Relaxed structures from a DFT study of As on Al's site near the interface of Al2O3 on cation-terminated In0.5Ga0.5As(001)

They can include metastable forms and reference structures, such as a clean host or a free molecule. Learned potentials proposed many of the starting structures, and made any amorphous part.

A periodic cell (Al57As49Ga28H2In28O98, charge -1, net moment 1 μB), relaxed in r2SCAN:
262
Lattice="11.849 0 0 0 11.7451 0 0.4268 0.5867 31.418" pbc="T T T"
In 6.622 5.526 -0.003
In 0.478 0.111 0.06
Ga 9.155 3.126 0.084
O 7.916 10.602 0.129
Ga 2.681 3.404 0.327
In 11.42 6.603 0.305
In 6.169 0.065 0.453
Ga 2.928 9.167 0.875
Ga 8.98 9.273 0.902
As 4.292 4.918 1.56
As 7.635 1.867 1.651
As 10.232 4.731 1.693
As 1.661 1.701 1.833
As 7.475 7.542 1.769
As 1.506 7.521 1.872
As 10.537 10.829 1.895
As 4.423 10.67 2.008
In 5.873 3.384 3.004
In 11.889 3.258 3.143
Ga 8.987 0.412 3.227
Ga 8.836 6.151 3.239
Ga 3.006 6.11 3.264
In 6.002 9.03 3.326
In 0.059 9.181 3.341
Ga 2.999 0.399 3.394
As 4.45 1.882 4.701
As 10.28 1.887 4.727
As 1.617 4.677 4.722
As 7.487 4.682 4.687
As 10.267 7.633 4.695
As 7.611 10.62 4.679
As 4.298 7.657 4.751
As 1.679 10.606 4.814
In 6.003 0.341 6.144
In 11.869 0.369 6.169
Ga 3.021 3.263 6.176
Ga 8.89 3.289 6.182
In 5.95 6.198 6.165
In 11.886 6.192 6.163
Ga 8.935 9.136 6.151
Ga 3.015 9.139 6.25
As 7.557 7.684 7.638
As 10.288 10.609 7.634
As 1.649 1.806 7.655
As 7.566 1.802 7.669
As 4.365 4.734 7.656
As 10.273 4.745 7.652
As 1.624 7.662 7.667
As 4.395 10.637 7.657
Ga 3.006 0.336 9.114
Ga 8.937 0.327 9.106
In 5.975 3.285 9.123
In 11.882 3.271 9.109
Ga 3.003 6.197 9.098
Ga 8.93 6.225 9.103
In 11.872 9.146 9.11
In 5.972 9.158 9.117
As 4.372 1.812 10.582
As 10.303 1.782 10.593
As 1.622 4.768 10.573
As 7.581 4.766 10.592
As 4.377 7.649 10.567
As 10.298 7.669 10.601
As 1.615 10.618 10.581
As 7.574 10.617 10.595
In 6.014 0.391 12.05
Ga 2.992 3.296 11.995
Ga 8.959 3.293 12.029
Ga 2.965 9.096 11.976
Ga 8.923 9.131 12.047
In 11.874 0.313 12.1
In 6.009 6.246 12.074
In 11.906 6.219 12.094
As 4.362 10.565 13.355
As 1.617 1.886 13.48
As 7.599 1.89 13.533
As 4.372 4.752 13.471
As 10.325 4.716 13.553
As 1.643 7.703 13.579
As 7.619 7.676 13.592
As 10.246 10.567 13.553
Ga 2.995 0.295 14.724
In 5.954 9.225 14.906
Ga 8.933 0.38 14.979
In 5.957 3.351 14.99
Ga 3.041 6.181 14.962
In 11.918 3.303 15.097
Ga 8.983 6.142 15.06
In 11.754 9.034 15.073
As 4.437 1.602 16.225
As 1.521 10.77 16.203
As 4.5 7.649 16.404
As 7.416 10.793 16.39
As 10.352 1.72 16.503
As 1.76 4.76 16.51
As 7.599 4.69 16.572
As 10.328 7.468 16.683
Ga 2.836 9.116 17.345
Ga 3.017 2.922 17.628
Ga 8.949 9.327 17.576
In 6.443 6.655 17.88
Ga 8.905 2.988 18.011
In 0.245 0.454 18.051
In 6.102 0.733 18.085
O 1.557 7.972 18.133
In 0.432 6.199 18.302
O 9.817 10.633 18.466
O 1.623 2.07 18.562
O 7.492 8.383 18.616
O 7.876 1.643 18.903
O 4.383 3.198 18.939
H 9.664 3.88 19.031
O 2.734 10.085 19.029
O 3.443 5.927 19.48
O 4.608 0.482 19.641
Al 1.457 8.947 19.578
O 0.78 4.58 19.73
Al 4.647 4.74 19.751
O 6.117 5.789 19.782
O 5.235 9.393 19.93
O 11.698 9.337 19.972
As 6.973 9.46 19.994
Al 1.191 2.906 20.053
Al 10.429 10.654 20.09
O 11.876 11.789 20.07
Al 3.971 10.64 20.163
O 11.783 6.887 20.426
Al 4.439 2.144 20.584
Al 8.072 1.454 20.726
O 11.504 2.508 20.829
O 6.319 2.161 20.909
O 2.343 8.253 20.931
Al 3.152 6.731 20.956
O 9.639 0.466 21.083
O 2.66 2.859 21.063
Al 0.491 5.453 21.217
O 9.572 9.436 21.169
O 7.172 8.128 21.261
Al 11.066 8.296 21.308
O 4.809 3.974 21.362
Al 6.184 6.619 21.374
O 8.609 3.067 21.511
Al 11.503 0.857 21.674
O 3.154 10.573 21.798
Al 6.76 3.641 21.923
O 7.4 11.909 21.915
Al 10.338 3.265 21.96
O 2.157 5.597 21.95
O 4.561 6.836 22.002
O 4.344 1.113 22.168
O 11.007 4.886 22.244
O 1.311 0.918 22.435
Al 3.122 4.031 22.415
O 6.966 5.389 22.367
Al 8.575 8.515 22.445
O 9.967 7.376 22.46
Al 2.179 9.17 22.463
Al 6.031 1.042 22.615
O 0.374 8.945 22.572
Al 9.039 11.485 22.771
Al 2.902 12.036 22.855
O 10.918 11.366 22.98
O 11.062 2.26 23.241
O 6.558 2.647 23.368
Al 10.336 6.02 23.502
O 1.666 3.714 23.606
O 2.937 8.056 23.635
O 8.649 9.919 23.592
O 4.209 4.691 23.696
Al 1.127 2.031 23.828
Al 3.863 6.51 23.806
O 7.691 7.655 23.806
Al 11.856 10.172 23.818
O 8.894 1.126 23.942
Al 7.309 5.968 24.049
O 1.844 10.3 24.061
O 8.999 5.144 24.213
O 2.871 1.248 24.379
O 11.82 6.323 24.444
O 6.226 12.15 24.37
Al 7.384 1.725 24.603
Al 1.249 5.073 24.732
O 5.364 6.775 24.698
Al 10.372 1.639 24.902
Al 2.468 8.95 25.093
Al 8.256 8.905 25.059
O 12.15 1.4 25.238
Al 5.1 4.577 25.238
O 6.857 4.736 25.236
O 2.698 5.907 25.249
O 11.074 9.52 25.245
O 6.423 9.501 25.353
O 9.551 7.515 25.525
Al 8.603 4.101 25.677
Al 11.476 7.734 25.707
O 10.31 3.322 25.754
Al 3.759 1.413 25.905
Al 5.463 8.118 25.875
Al 6.13 11.169 25.85
O 4.705 2.965 25.97
O 7.9 2.478 26.054
O 1.312 8.284 26.209
O 3.797 8.717 26.202
O 1.103 4.261 26.307
O 9.808 12.191 26.252
O 4.624 11.741 26.539
O 8.645 9.655 26.667
Al 10.341 10.463 26.711
Al 0.799 1.006 26.854
O 4.604 5.314 26.894
Al 2.685 5.07 27.033
Al 9.443 6.619 27.045
O 2.453 1.452 27.132
Al 11.477 3.633 27.087
O 11.207 6.546 27.062
O 6.632 7.43 27.056
O 12.152 11.131 27.069
O 8.811 4.998 27.211
O 7 12.007 27.185
Al 8.523 1.207 27.345
Al 2.658 8.061 27.601
Al 4.936 3.617 27.742
O 11.605 2.035 27.857
O 1.967 6.418 27.983
Al 7.664 8.797 28.02
Al 5.678 6.291 28.127
O 3.181 3.774 28.208
O 10.857 9.424 28.226
O 6.369 4.556 28.44
O 8.912 7.438 28.443
O 4.217 7.518 28.399
O 6.072 9.672 28.411
Al 5.464 12.041 28.357
O 4.973 2.04 28.467
O 8.929 2.592 28.481
Al 12.158 6.18 28.477
Al 0.401 10.387 28.638
Al 8.129 4.15 28.669
O 11.805 4.462 28.681
O 2.002 9.488 28.69
Al 3.14 1.921 28.771
O 9.284 11.985 28.798
O 3.76 11.859 29.145
Al 10.573 1.406 29.208
Al 5.234 8.521 29.438
Al 10.011 8.447 29.474
O 8.448 9.465 29.509
O 6.247 7.083 29.72
O 11.471 7.171 29.696
O 11.781 11.755 29.714
Al 3.062 10.438 29.771
Al 8.122 11.125 29.796
O 6.564 11.986 29.824
O 1.772 2.109 29.912
Al 0.688 3.51 30.029
O 8.551 4.685 30.301
O 10.951 2.636 30.572
O 4.21 9.341 30.595
H 4.133 3.311 30.767
O 1.495 4.66 31.066
O 10.443 8.796 31.202
O 2.16 10.769 31.241

A periodic cell (Al57As49Ga28H2In28O98), relaxed in r2SCAN:
262
Lattice="11.849 0 0 0 11.7451 0 0.4268 0.5867 31.418" pbc="T T T"
In 6.551 5.621 0.029
In 0.511 0.075 0.122
Ga 9.092 3.098 0.078
O 7.917 10.601 0.122
Ga 2.69 3.296 0.245
In 11.446 6.601 0.307
In 6.159 0.058 0.439
Ga 2.955 9.161 0.894
Ga 9 9.275 0.858
As 4.398 4.75 1.509
As 10.261 4.692 1.648
As 7.659 1.811 1.659
As 7.552 7.477 1.749
As 1.711 1.681 1.846
As 1.57 7.474 1.851
As 10.566 10.779 1.905
As 4.46 10.648 2.015
In 0.072 3.24 3.13
In 5.947 3.29 3.082
Ga 9.045 0.387 3.238
Ga 3.132 6.094 3.204
Ga 8.91 6.086 3.242
In 6.036 8.986 3.3
In 0.114 9.129 3.344
Ga 3.045 0.368 3.411
As 1.711 4.66 4.643
As 7.663 10.574 4.638
As 4.489 1.831 4.727
As 10.332 1.87 4.719
As 7.542 4.661 4.693
As 4.36 7.62 4.734
As 10.317 7.591 4.679
As 1.714 10.581 4.802
In 0.125 6.164 6.132
Ga 8.992 9.111 6.142
In 6.068 0.291 6.151
In 11.92 0.353 6.176
Ga 3.068 3.255 6.171
Ga 8.952 3.275 6.189
In 6.012 6.181 6.182
Ga 3.059 9.12 6.237
As 1.694 1.806 7.638
As 7.619 1.79 7.647
As 4.411 4.723 7.642
As 10.344 4.739 7.627
As 1.674 7.652 7.647
As 7.611 7.683 7.626
As 4.44 10.611 7.643
As 10.331 10.597 7.615
Ga 3.057 0.335 9.104
Ga 8.986 0.325 9.099
In 6.03 3.28 9.116
In 11.935 3.27 9.114
Ga 3.058 6.196 9.092
Ga 8.999 6.231 9.091
In 11.924 9.145 9.103
In 6.025 9.152 9.122
As 4.427 1.811 10.56
As 10.348 1.785 10.574
As 1.672 4.779 10.555
As 7.627 4.787 10.565
As 4.427 7.65 10.553
As 10.343 7.684 10.591
As 1.661 10.626 10.563
As 7.614 10.636 10.576
Ga 3.054 3.311 11.974
Ga 9.005 3.311 12.008
Ga 3.023 9.109 11.968
Ga 8.962 9.162 12.038
In 11.916 0.323 12.097
In 6.055 0.398 12.058
In 11.968 6.246 12.084
In 6.066 6.271 12.084
As 1.691 1.888 13.442
As 4.406 10.575 13.361
As 7.64 1.915 13.509
As 10.372 4.745 13.507
As 4.407 4.779 13.455
As 10.273 10.6 13.547
As 1.702 7.733 13.563
As 7.637 7.757 13.584
Ga 3.045 0.305 14.739
Ga 8.946 0.411 14.992
In 5.972 3.349 14.965
In 12.011 3.344 15.018
Ga 3.102 6.224 14.976
Ga 9.038 6.219 14.987
In 11.815 9.084 15.048
In 5.979 9.293 14.989
As 4.473 1.619 16.236
As 1.556 10.804 16.238
As 10.429 1.795 16.409
As 7.597 4.816 16.437
As 1.788 4.793 16.496
As 4.54 7.665 16.463
As 7.434 10.892 16.466
As 10.36 7.547 16.61
Ga 2.825 9.101 17.379
Ga 3.029 2.95 17.607
Ga 9.042 3.287 17.746
Ga 8.903 9.337 17.655
In 6.647 6.802 17.877
In 12.076 0.53 18.044
In 6.122 0.879 18.213
In 0.327 6.218 18.215
O 1.538 7.948 18.174
O 9.864 10.663 18.459
O 1.631 2.142 18.607
O 7.716 8.328 18.624
O 7.987 2.028 18.686
H 9.89 4.141 18.752
O 4.411 3.23 18.877
O 2.719 10.032 19.075
O 4.308 0.628 19.53
O 3.509 5.805 19.577
Al 1.421 8.91 19.621
Al 4.849 4.741 19.692
O 0.774 4.684 19.752
O 6.18 5.952 19.767
Al 1.226 3.022 20.065
O 11.702 9.42 20.08
Al 10.419 10.696 20.086
O 11.768 11.903 20.076
Al 3.821 10.807 20.207
Al 8.273 1.688 20.398
O 11.685 6.977 20.419
O 5.24 9.806 20.418
Al 4.447 2.158 20.537
As 6.953 9.955 20.503
O 6.568 1.349 20.705
O 11.526 2.595 20.851
Al 3.152 6.71 20.956
O 2.316 8.225 20.978
O 9.444 0.506 21.076
O 2.759 3.033 21.105
O 5.395 3.701 21.051
Al 0.419 5.572 21.208
O 9.561 9.611 21.339
O 8.639 3.221 21.351
Al 6.218 6.758 21.356
O 7.144 8.306 21.413
Al 11.017 8.356 21.369
Al 11.498 0.926 21.688
O 2.945 10.657 21.808
Al 6.934 3.746 21.933
Al 10.354 3.345 21.958
O 2.073 5.667 22.013
O 4.566 6.842 21.999
O 4.395 1.083 22.102
O 7.16 10.981 22.087
O 10.986 4.954 22.279
Al 6.119 0.743 22.407
O 1.305 1.06 22.402
O 6.983 5.486 22.372
Al 2.841 4.084 22.545
O 9.899 7.391 22.473
Al 2.126 9.182 22.494
Al 8.528 8.515 22.576
O 0.333 8.895 22.654
Al 9.085 11.254 22.698
Al 2.896 12.151 22.805
O 10.965 11.364 22.911
O 6.697 2.454 23.084
O 10.96 2.266 23.237
O 4.175 4.661 23.545
Al 10.277 6.059 23.545
O 1.491 3.737 23.672
Al 3.828 6.52 23.731
O 2.932 8.077 23.659
O 8.858 0.933 23.84
O 8.817 9.825 23.772
Al 1.053 2.027 23.87
O 7.639 7.646 23.926
Al 11.819 10.16 23.857
Al 7.255 5.963 24.082
O 1.779 10.282 24.136
O 8.953 5.137 24.243
O 6.18 12.105 24.298
O 2.817 1.314 24.352
Al 7.376 1.632 24.453
O 11.757 6.36 24.495
O 5.297 6.696 24.711
Al 1.144 5.109 24.794
Al 10.265 1.585 24.886
Al 2.434 8.941 25.127
O 12.058 1.349 25.231
Al 4.991 4.64 25.2
O 6.769 4.66 25.177
O 2.687 5.824 25.208
Al 8.244 8.875 25.162
O 11.068 9.526 25.313
O 6.397 9.488 25.385
O 9.526 7.506 25.588
Al 8.534 4.063 25.687
O 10.255 3.298 25.783
Al 11.434 7.748 25.773
Al 6.089 11.173 25.808
Al 3.716 1.432 25.882
O 7.892 2.4 25.896
O 4.598 3.017 25.935
Al 5.436 8.092 25.861
O 3.774 8.668 26.231
O 1.035 4.261 26.346
O 1.294 8.247 26.253
O 9.745 12.175 26.262
O 4.584 11.756 26.493
O 8.616 9.637 26.749
Al 10.301 10.459 26.741
Al 0.745 0.989 26.844
O 4.53 5.33 26.902
Al 2.638 5.039 27.039
O 2.399 1.444 27.107
Al 11.411 3.606 27.115
O 11.164 6.508 27.098
Al 9.4 6.585 27.086
O 6.576 7.41 27.074
O 12.106 11.129 27.119
O 8.686 4.997 27.223
O 6.956 11.99 27.173
Al 8.453 1.232 27.339
Al 2.635 8.03 27.628
Al 4.865 3.626 27.719
O 11.549 2 27.878
O 1.94 6.385 27.996
Al 5.589 6.302 28.144
Al 7.634 8.778 28.068
O 3.119 3.749 28.215
O 10.848 9.379 28.232
Al 5.446 12.047 28.335
O 4.929 2.034 28.412
O 6.062 9.662 28.443
O 8.612 2.629 28.453
O 6.23 4.596 28.494
Al 12.133 6.141 28.494
O 8.873 7.403 28.493
O 4.174 7.505 28.466
Al 0.399 10.325 28.65
Al 3.098 1.895 28.749
Al 7.963 4.198 28.713
O 11.744 4.431 28.71
O 1.999 9.461 28.717
O 9.279 12.029 28.816
O 3.737 11.849 29.124
Al 10.676 1.26 29.27
Al 10.003 8.421 29.485
Al 5.213 8.53 29.459
O 8.454 9.465 29.534
O 6.234 7.098 29.741
O 11.454 7.135 29.711
Al 3.057 10.434 29.784
Al 8.11 11.133 29.786
O 11.807 11.664 29.772
O 6.544 11.985 29.813
O 1.724 2.062 29.905
Al 0.648 3.472 30.035
O 8.332 4.721 30.417
O 10.891 2.6 30.551
O 4.216 9.355 30.616
H 4.141 3.213 30.687
O 1.508 4.602 31.052
O 10.479 8.797 31.191
O 2.183 10.758 31.269

A periodic cell (Al57As49Ga28H2In28O98), relaxed in r2SCAN:
262
Lattice="11.849 0 0 0 11.7451 0 0.4268 0.5867 31.418" pbc="T T T"
In 6.537 5.642 0.013
In 0.506 0.1 0.078
Ga 9.103 3.131 0.086
O 7.892 10.581 0.136
Ga 2.684 3.316 0.247
In 11.433 6.61 0.265
In 6.149 0.054 0.46
Ga 2.943 9.154 0.86
Ga 8.992 9.271 0.862
As 4.402 4.752 1.516
As 7.665 1.812 1.654
As 10.27 4.711 1.654
As 1.706 1.675 1.835
As 1.562 7.465 1.827
As 7.547 7.47 1.754
As 10.57 10.78 1.887
As 4.442 10.629 2.013
In 0.067 3.229 3.121
In 5.944 3.277 3.077
Ga 9.043 0.373 3.225
Ga 3.121 6.088 3.194
Ga 8.904 6.078 3.245
In 6.022 8.971 3.296
In 0.107 9.118 3.322
Ga 3.029 0.353 3.404
As 1.706 4.644 4.64
As 7.657 10.554 4.631
As 4.483 1.811 4.721
As 10.327 1.852 4.715
As 7.539 4.639 4.696
As 4.352 7.601 4.737
As 10.315 7.581 4.678
As 1.704 10.557 4.8
In 6.056 0.261 6.141
In 0.114 6.139 6.125
Ga 8.98 9.088 6.138
In 11.907 0.326 6.168
Ga 3.058 3.229 6.164
Ga 8.941 3.242 6.189
In 5.998 6.15 6.177
Ga 3.048 9.093 6.236
As 7.608 1.748 7.65
As 1.685 1.772 7.636
As 4.401 4.689 7.646
As 10.339 4.703 7.625
As 1.667 7.617 7.65
As 7.6 7.649 7.625
As 4.434 10.577 7.646
As 10.322 10.566 7.618
Ga 3.043 0.294 9.098
Ga 8.973 0.28 9.106
In 6.008 3.228 9.112
In 11.922 3.227 9.114
Ga 3.044 6.155 9.098
Ga 8.986 6.185 9.081
In 6.008 9.105 9.126
In 11.911 9.104 9.098
As 10.337 1.739 10.584
As 4.405 1.76 10.57
As 1.662 4.728 10.566
As 7.618 4.728 10.555
As 4.407 7.606 10.571
As 10.34 7.625 10.584
As 1.648 10.584 10.562
As 7.613 10.57 10.587
In 6.039 0.332 12.045
Ga 3.024 3.246 11.992
Ga 8.986 3.259 12.013
Ga 2.992 9.067 11.98
Ga 8.968 9.084 12.042
In 11.908 0.273 12.101
In 6.048 6.193 12.068
In 11.952 6.189 12.088
As 4.388 10.524 13.368
As 1.645 1.847 13.481
As 7.623 1.847 13.503
As 4.401 4.704 13.461
As 10.362 4.686 13.526
As 10.284 10.521 13.549
As 7.652 7.635 13.577
As 1.659 7.688 13.584
Ga 3.03 12.014 14.743
Ga 3.057 6.144 14.941
In 5.992 9.178 14.913
Ga 8.944 0.33 14.955
In 5.958 3.264 14.977
Ga 9.04 6.121 15.041
In 11.943 3.284 15.09
In 11.779 9.019 15.121
As 1.59 10.725 16.244
As 4.444 1.565 16.263
As 4.56 7.556 16.394
As 7.399 10.803 16.384
As 10.376 1.668 16.459
As 7.692 4.566 16.493
As 1.755 4.768 16.499
As 10.296 7.48 16.718
Ga 2.924 9.052 17.356
Ga 3.01 2.93 17.62
Ga 8.897 9.373 17.627
In 6.547 6.466 17.802
In 0.263 0.456 18.029
Ga 8.927 2.88 18.001
O 1.579 7.997 18.147
In 6.06 0.646 18.184
In 0.424 6.235 18.294
O 9.857 10.655 18.442
O 1.583 2.112 18.542
O 7.396 8.387 18.563
O 7.86 1.581 18.908
O 4.345 3.291 18.91
H 9.662 3.781 19.027
O 2.945 9.987 19.07
O 3.447 5.996 19.486
O 4.348 0.729 19.552
Al 1.519 8.98 19.589
O 0.751 4.614 19.719
Al 4.626 4.787 19.742
As 6.064 8.664 19.742
O 6.166 5.711 19.787
O 5.743 10.355 19.926
Al 1.161 2.938 20.04
O 11.762 9.391 19.998
Al 10.44 10.674 20.075
O 11.881 11.832 20.051
Al 3.982 10.885 20.192
O 11.751 6.916 20.411
Al 4.381 2.242 20.582
Al 8.06 1.453 20.725
O 11.49 2.541 20.847
O 6.288 2.178 20.892
Al 3.121 6.734 20.981
O 2.336 8.26 20.964
O 9.643 0.485 21.073
O 2.617 2.899 21.071
O 9.561 9.446 21.103
Al 0.445 5.481 21.207
O 7.035 8.107 21.224
Al 11.052 8.328 21.295
O 4.763 4.008 21.361
Al 6.162 6.522 21.414
O 8.592 3.071 21.512
Al 11.493 0.877 21.654
O 3.137 10.609 21.788
Al 6.773 3.625 21.918
O 7.409 11.957 21.931
Al 10.316 3.288 21.972
O 2.109 5.614 21.955
O 4.54 6.813 22.019
O 4.327 1.112 22.151
O 10.961 4.92 22.24
Al 8.51 8.566 22.346
O 1.288 0.948 22.443
Al 3.078 4.062 22.424
O 6.967 5.35 22.411
O 9.915 7.413 22.429
Al 2.161 9.197 22.467
Al 6.012 1.051 22.609
O 0.355 8.955 22.586
Al 9.03 11.519 22.762
Al 2.878 12.066 22.868
O 10.909 11.395 22.97
O 11.035 2.307 23.27
O 6.532 2.656 23.369
Al 10.288 6.069 23.487
O 8.628 9.941 23.54
O 1.631 3.744 23.617
O 2.934 8.09 23.639
O 4.172 4.707 23.712
Al 1.081 2.067 23.826
Al 3.837 6.529 23.825
O 7.656 7.684 23.755
Al 11.836 10.197 23.806
O 8.887 1.138 23.962
Al 7.29 6 24.071
O 1.829 10.332 24.055
O 8.98 5.185 24.253
O 2.851 1.275 24.387
O 11.781 6.365 24.429
O 6.208 12.167 24.38
Al 7.37 1.739 24.6
Al 1.203 5.11 24.724
O 5.349 6.803 24.695
Al 10.343 1.678 24.926
Al 8.241 8.935 25.005
Al 2.449 8.98 25.09
Al 5.082 4.572 25.232
O 2.653 5.945 25.245
O 11.049 9.558 25.237
O 12.124 1.446 25.255
O 6.831 4.765 25.257
O 6.409 9.529 25.344
O 9.513 7.552 25.508
Al 8.565 4.132 25.711
Al 11.446 7.768 25.687
O 10.27 3.354 25.797
Al 3.741 1.426 25.908
Al 5.446 8.151 25.857
Al 6.127 11.195 25.865
O 4.683 2.977 25.982
O 7.87 2.502 26.053
O 1.285 8.317 26.205
O 3.778 8.74 26.205
O 9.787 0.497 26.296
O 1.066 4.298 26.308
O 8.624 9.693 26.633
O 4.617 11.766 26.557
Al 10.317 10.501 26.691
Al 0.781 1.036 26.856
O 4.561 5.332 26.876
Al 2.653 5.093 27.014
O 11.17 6.572 27.04
Al 9.405 6.651 27.024
O 2.436 1.469 27.14
Al 11.454 3.655 27.099
O 6.596 7.46 27.06
O 12.139 11.161 27.063
O 8.745 5.046 27.248
O 6.99 12.037 27.213
Al 8.49 1.283 27.383
Al 2.637 8.081 27.587
Al 4.89 3.645 27.744
O 11.589 2.059 27.885
O 1.946 6.442 27.972
Al 7.652 8.842 27.986
Al 5.622 6.324 28.107
O 3.137 3.798 28.209
O 10.838 9.453 28.204
Al 12.133 6.205 28.44
O 4.192 7.538 28.403
O 8.886 7.473 28.429
O 6.061 9.705 28.393
Al 5.446 12.077 28.359
O 4.948 2.073 28.481
O 8.783 2.675 28.533
O 6.283 4.615 28.477
Al 0.397 10.391 28.614
Al 8.029 4.232 28.718
O 11.776 4.493 28.689
O 1.992 9.504 28.686
Al 3.117 1.939 28.773
O 9.271 12.064 28.846
Al 10.628 1.373 29.249
O 3.738 11.887 29.157
Al 9.998 8.473 29.444
Al 5.223 8.559 29.41
O 8.444 9.506 29.481
O 6.222 7.115 29.727
O 11.452 7.188 29.668
O 11.8 11.744 29.727
Al 3.05 10.455 29.766
Al 8.105 11.159 29.794
O 6.538 12 29.838
O 1.746 2.123 29.925
Al 0.662 3.531 30.024
O 8.344 4.762 30.432
O 10.915 2.667 30.568
O 4.214 9.366 30.58
H 4.148 3.251 30.695
O 1.511 4.649 31.069
O 10.451 8.805 31.169
O 2.163 10.757 31.252
